formula & case & functional & remark & result \\
\hline
HfO2/SiO2 on Si(110) & Si dangling bond (backed by three Si, a centre of the Pb family) near the interface, 0.7 Å into the Si from interface 1, the upper (110) face of Si against SiO2, total charge 0, reaction: Si• + H2 → Si-H + H & r2SCAN & one path at one site in one model; the end was held apart, and is no minimum; a doubtful saddle; no saddle lies above both ends; the same calculation in HSE06 missed its lab check & reverse barrier 0.00 eV \\
near-interface oxygen vacancy in a-HfO$_{2}$/a-SiO$_{2}$ & 5.4 Å into the amorphous SiO2 from interface 1, total charge 0, reaction: Si-Si + H2 → Si-H + H-Si & HISS & one path at one site in one model; the products have a lower arrangement; not checked against measurements & reverse barrier 1.91 eV; reaction energy (final less initial state) 1.60 eV \\
bare amorphous InGaZnO4 & etch step *Zn + *OH + HF(g) → *Zn-F + H2O(g) (HF turning OH into H2O, with its F going to Zn; once the site has reacted with 1 HF), 1.16 nm² cell & ωB97M-V//r2SCAN+rVV10 & not checked against measurements; a barrierless path may exist; one patch of a glass that a learned potential made; other bonds change too; the saddle may be that of another motion & reverse barrier (from the adsorbed products) 1.41 eV; overall barrier (largest rise from any state to a later one, desorption included) 1.84 eV \\
O vacancy in the vicinity of the a-InGaZnO$_{4}$/a-SiO$_{2}$ interface (model no. 2) & 2.3 Å into the amorphous InGaZnO4 from interface 1, total charge +1, reaction: H in the O vacancy → the vacancy + H on a nearby anion & HSE06 & one path at one site in one model; may include a change elsewhere in the stack; the products have a lower arrangement; the end differs between HSE06 and r2SCAN; not checked against measurements & reverse barrier 2.01 eV; reaction energy (final less initial state) -0.50 eV \\
vacant O site near the interface of orthorhombic-phase Hf$_{0.5}$Zr$_{0.5}$O$_{2}$(100) on amorphous SiO$_{2}$ & 1.8 Å into the amorphous SiO2 from interface 1, total charge 0, reaction: Si-Si + a free H atom → Si• + H-Si, or a bridge of H & LC-ωPBE & one path at one site in one model; an end point may not be fully relaxed; may include a change elsewhere in the stack; the path dips below its end; not checked against measurements & reverse barrier 0.41 eV; reaction energy (final less initial state) -0.35 eV \\
N DB with two Si back bonds near the Si$_{3}$N$_{4}$/GaN interfaces on the polar faces & 1.8 Å into the amorphous Si3N4 from interface 2, the N face, (000-1), of GaN against Si3N4, total charge 0, reaction: among the atoms of N• + H2, a step that breaks N-H and N-H and forms N-H & r2SCAN & one path at one site in one model; a more direct path may be much lower; more than one step, with one saddle converged; the products have a lower arrangement; not checked against measurements & reverse barrier 0.12 eV \\
(01$\bar{1}$2) InF$_{3}$ & ligand transfer F* + AlCl(CH3)2 → Cl* + AlF(CH3)2, which hands Cl to a top In atom (originally bonded to 6 F), 1.17 nm² cell & RPBE//r2SCAN+rVV10 & r2SCAN+rVV10 missed its lab check on barriers; a higher saddle may lie on the way; a lower path may exist; other bonds change too; the barrier may be largely the molecule's release from another site; the saddle may be that of another motion & reverse barrier (from the adsorbed products) 1.80 eV; overall barrier (largest rise from any state to a later one, desorption included) 1.47 eV \\
Si4O5N2 on Si(001) & Si dangling bond (backed by three Si, a model of the Pb1 centre) near the interface, 1.0 Å into the Si from interface 2, total charge 0, reaction: Si-H → bare Si + H in a nearby bond & RPBE & one path at one site in one model; the products have a lower arrangement; the same calculation in HSE06 missed its lab check & reverse barrier 0.24 eV; reaction energy (final less initial state) 1.98 eV \\
hydroxylated (111) surface of bixbyite-type In$_{2}$O$_{3}$, bearing 3.4 bridging OH groups per square nanometre & reaction O-H* + HfCl4 → O-HfCl3* + HCl (first ligand exchange), 1.78 nm² cell & HSE06-D3(BJ)//r2SCAN+rVV10 & r2SCAN+rVV10 missed its lab check on barriers; other bonds change too; the saddle may be that of another motion & reverse barrier (from the adsorbed products) 0.06 eV; overall barrier (largest rise from any state to a later one, desorption included) 1.72 eV \\
dimer-reconstructed Si(100)-(2×1) surface with each dimer atom capped by one Cl & etch step (*Si)GeCl3 + Cl(g) → *Si• + GeCl4(g) (Cl• breaking the last Ge-Si back bond, from the Ge side; once the site has reacted with 2 Cl2; Ge in place of the reacting Si atom), 1.18 nm² cell & r2SCAN+rVV10 & this method missed its lab check on barriers; a lower path may exist; includes the strain of a crowded layer; its electronic state is in doubt; semilocal DFT tends to lower or remove radicals' barriers & reverse barrier (from the adsorbed products) 4.11 eV \\
hydroxylated α-cristobalite SiO$_{2}$(101) (4.9 OH/nm², single silanols) & etch step (*O)3Zr(OH) + HCl(g) → (*O)3ZrCl + H2O(g) (HCl replacing OH; Zr in place of the reacting Si atom), 1.63 nm² cell & RPBE//r2SCAN+rVV10 & r2SCAN+rVV10 missed its lab check on barriers; a higher saddle may lie on the way; the saddle covers only a later part of the step; the saddle covers only part of the step; the saddle may be that of another motion & reverse barrier (from the adsorbed products) 0.14 eV \\
NH$_{2}$/NH-terminated β-Si$_{3}$N$_{4}$(0001) (6.0 NH$_{2}$ nm⁻², 6.0 NH nm⁻²) & reaction N-H* + Si(nPr)Cl3 → N-Si(nPr)Cl2* + HCl (first ligand exchange), 1.50 nm² cell & ωB97M-V//r2SCAN+rVV10 with a CCSD(T) cluster correction & r2SCAN+rVV10 missed its lab check on barriers; other bonds change too & reverse barrier (from the adsorbed products) 1.14 eV; overall barrier (largest rise from any state to a later one, desorption included) 0.86 eV \\
bare AlN(10-10) & etch step *AlCl2 + Cl2(g) → *AlCl2-Cl + Cl (on 1 Al and 1 N) (Cl2 splitting its Cl-Cl bond; once the site has reacted with 2 Cl2), 0.93 nm² cell & rev-vdW-DF2//r2SCAN+rVV10 & not checked against measurements; a barrierless path may exist; a higher saddle may lie on the way; a lower path may exist; other bonds change too; the product is barely a minimum; the product isn't quite the equation's; the saddle covers only a later part of the step; the saddle covers only part of the step & reverse barrier 0.00 eV \\
N dangling bond bonded to two Si, close to the interface of Si$_{3}$N$_{4}$ on (001) Si & 1.6 Å into the amorphous Si3N4 from interface 2, total charge 0, reaction: N-H → bare N + H in a nearby bond & HSE06 & one path at one site in one model; the atom ends bonded to another, not bare; not checked against measurements & reverse barrier 1.02 eV; reaction energy (final less initial state) 2.14 eV \\
near-interface oxygen vacancy in a-Al$_{2}$O$_{3}$/a-In$_{3}$GaZn$_{2}$O$_{8}$ & 0.6 Å into the amorphous In3GaZn2O8 from interface 2, total charge +2, reaction: H in the O vacancy + H on a nearby anion → the vacancy + H2 & HISS & one path at one site in one model; the end is hardly a minimum; not checked against measurements & reverse barrier 0.02 eV \\
otherwise hydrogen-covered silicon (110) surface & reaction Ge2H6(g) → GeH3* + GeH3* (dissociative adsorption; GeH3 goes to the Si atom and GeH3 to the Ge atom) at two bonded surface atoms (bare Si and bare Ge), 1.25 nm² cell & r2SCAN+rVV10 & this method missed its lab check on barriers; other bonds change too; the product isn't quite the equation's & reverse barrier 0.89 eV \\
near-interface oxygen vacancy in a-Al$_{2}$O$_{3}$/a-InGaZn$_{4}$O$_{7}$ & 0.1 Å into the amorphous Al2O3 from interface 1, total charge +2, reaction: H in the O vacancy + H on a nearby anion → the vacancy + H2 & HSE06 & one path at one site in one model; an end point may not be fully relaxed; more than one step, with one saddle converged; not checked against measurements & reverse barrier 0.19 eV \\
ordinary oxygen site in the vicinity of the interface of amorphous HfO$_{2}$ on amorphous InGaZn$_{4}$O$_{7}$ & 5.4 Å into the amorphous HfO2 from interface 1, total charge +1, reaction: O-H → H on another O, sought towards the channel's middle & HISS & one path at one site in one model; not checked against measurements & reverse barrier 0.83 eV \\
hydroxylated m-HfO$_{2}$($\bar{1}$11) with 2.3 terminal OH and 2.3 μ-OH per nm² & etch step *Hf + *OH + HCl(g) → *Hf-Cl + H2O(g) (HCl turning OH into H2O), 1.31 nm² cell & rev-vdW-DF2//r2SCAN+rVV10 & not checked against measurements; a barrierless path may exist; a lower path may exist; other bonds change too & reverse barrier (from the adsorbed products) 0.76 eV \\
a regular O atom near the interface of amorphous HfO2 on amorphous In2O3 & 4.2 Å into the amorphous In2O3 from interface 2, total charge +1, reaction: O-H → H on another O, sought towards the channel's middle & HSE06 & one path at one site in one model; an end point may not be fully relaxed; may include a change elsewhere in the stack; not checked against measurements & reverse barrier 0.50 eV \\
a Si dangling bond (backed by three Si) near the interface of HfO2 on Si(001) & 0.6 Å into the Si from interface 1, the upper (001) face of Si against HfO2, total charge 0, reaction: Si-H → bare Si + H in a nearby bond & RPBE & one path at one site in one model; the products have a lower arrangement; the same calculation in HSE06 missed its lab check & reverse barrier 0.46 eV; reaction energy (final less initial state) 1.68 eV \\
a Ga dangling bond (backed by two As and one O) near the interface of Al2O3 on cation-terminated In0.5Ga0.5As(001) & 0.5 Å into the In0.5Ga0.5As from interface 2, the lower cation-terminated (001) face of In0.5Ga0.5As against Al2O3, total charge 0, reaction: Ga-H + H2O → Ga-OH + H2 & HSE06 & one path at one site in one model; an end point may not be fully relaxed; more than one step, with one saddle converged; the path dips below its end; the products have a lower arrangement; not checked against measurements & reverse barrier 0.39 eV \\
unsaturated bond on a Si atom bonded to three other Si atoms, close to the interface of SiO$_{2}$ on Si(001), model 3 & 0.8 Å into the Si from interface 2, total charge 0, reaction: Si• + H2 → Si-H + H & LC-ωPBE & one path at one site in one model; the end is hardly a minimum; the same calculation in HSE06 missed its lab check & reverse barrier 0.04 eV; reaction energy (final less initial state) 0.94 eV \\
otherwise clean Si(001)-(2×1) with one subsurface P atom directly below the reaction site & reaction SiH2Cl* → SiH2* + Cl* (decomposition of an adsorbed fragment; the group's Cl moves to a surface Si atom that is three or more bonds from its site, and its Si atom bonds to a surface Si atom that is two bonds from its site) at the two atoms of one dimer (Si-SiH2Cl and Si-Cl), 2.36 nm² cell & rev-vdW-DF2//r2SCAN+rVV10 & r2SCAN+rVV10 missed its lab check on barriers; a state with two lone dangling bonds may have a lower, spin-polarized form; its electronic state is in doubt & reverse barrier 1.02 eV \\